First-principles data

[r²SCAN] Cd3BeO4 [I-42m]: lattice thermal conductivity in its best direction at 300 K by the Boltzmann equation in r2SCAN = 7.08 W/(m K), rise in the lattice thermal conductivity in r2SCAN at 300 K with one isotope of each element = 1.7 %
[r²SCAN+rVV10] luzonite-type In3GaAs4 [P-43m]: lattice thermal conductivity in its best direction at 300 K by the Boltzmann equation in r2SCAN = 18.07 W/(m K)
[r²SCAN] MgTiN2 [P2/c], temperature: 300: lattice thermal conductivity in its best direction at 300 K by the Boltzmann equation in r2SCAN = 7.56 W/(m K), mean lattice thermal conductivity with one isotope of each element at 300 K by the Boltzmann equation in r2SCAN = 6.35 W/(m K), share of the heat-carrying phonons' scattering that is by four-phonon collisions at 300 K by the Boltzmann equation in r2SCAN = 22.9 %, free path beyond which half of the heat is carried at 300 K by the Boltzmann equation in r2SCAN = 3.5 nm, lattice thermal conductivity along a at 300 K by the Boltzmann equation in r2SCAN = 4.69 W/(m K), lattice thermal conductivity along b at 300 K by the Boltzmann equation in r2SCAN = 7.03 W/(m K)
[r²SCAN] Zn5Se4S [I-4], temperature: 300, grain: 20: lattice thermal conductivity in its best direction at 300 K by the Boltzmann equation in r2SCAN = 16.94 W/(m K), mean lattice thermal conductivity with one isotope of each element at 300 K by the Boltzmann equation in r2SCAN = 17.17 W/(m K), share of the heat-carrying phonons' scattering that is by four-phonon collisions at 300 K by the Boltzmann equation in r2SCAN = 12.7 %, free path beyond which half of the heat is carried at 300 K by the Boltzmann equation in r2SCAN = 276.8 nm, lattice thermal conductivity along a at 300 K by the Boltzmann equation in r2SCAN = 16.94 W/(m K), lattice thermal conductivity along b at 300 K by the Boltzmann equation in r2SCAN = 16.94 W/(m K)
[r²SCAN] Li2GeS3 [Cmc21]: lattice thermal conductivity in its best direction at 300 K by the Boltzmann equation in r2SCAN = 7.83 W/(m K)
[r²SCAN] Ca3BN3 [P4/mmm]: lattice thermal conductivity in its best direction at 300 K by the Boltzmann equation in r2SCAN = 13.23 W/(m K)
[r²SCAN] Sm2Pt2O7 [Fd-3m]: lattice thermal conductivity in its best direction at 300 K by the Boltzmann equation in r2SCAN = 16.30 W/(m K)
[r²SCAN+rVV10] Cd4SiSe6 [Cc]: lattice thermal conductivity in its best direction at 300 K by the Boltzmann equation in r2SCAN = 1.07 W/(m K)
[r²SCAN] aluminium oxide hydroxide [Pmn21]: lattice thermal conductivity in its best direction at 300 K by the Boltzmann equation in r2SCAN = 40.26 W/(m K)
[r²SCAN] orthorhombic BaSi2 [Pnma]: lattice thermal conductivity in its best direction at 300 K by the Boltzmann equation in r2SCAN = 1.59 W/(m K)
[r²SCAN] CdGa4As4S [R3m]: lattice thermal conductivity in its best direction at 300 K by the Boltzmann equation in r2SCAN = 19.40 W/(m K)
[r²SCAN] BaHfSi3O9 [P-6c2]: lattice thermal conductivity in its best direction at 300 K by the Boltzmann equation in r2SCAN = 3.71 W/(m K)
[r²SCAN+rVV10] Na5InS4 [P21/m]: lattice thermal conductivity in its best direction at 300 K by the Boltzmann equation in r2SCAN = 1.12 W/(m K)
[r²SCAN+rVV10] CaSb2Te4 [R-3m]: lattice thermal conductivity in its best direction at 300 K by the Boltzmann equation in r2SCAN = 2.69 W/(m K)
[r²SCAN] CdSiN2 [Pna21]: lattice thermal conductivity in its best direction at 300 K by the Boltzmann equation in r2SCAN = 28.68 W/(m K)
[r²SCAN] Ag3TaS4 [P-43m]: lattice thermal conductivity in its best direction at 300 K by the Boltzmann equation in r2SCAN = 2.11 W/(m K)